Calculated properties

r2SCAN+rVV10 run on polar orthorhombic (Pca21) ZrO₂ with Si on 3.12% of the cation sites and Sn on 3.12% of the cation sites, zero external stress, random alloy modelled by one Zr₃₀SiSnO₆₄ SQS finished: average Born effective charge of Si = 4.38 e, average Born effective charge of Zr = 5.35 e, average Born effective charge of Sn = 4.55 e, average Born effective charge of O = -2.65 e